DFT results

Calculations on Li2MgS4Sn in I-42m with r²SCAN yield a bulk modulus K of 42 GPa.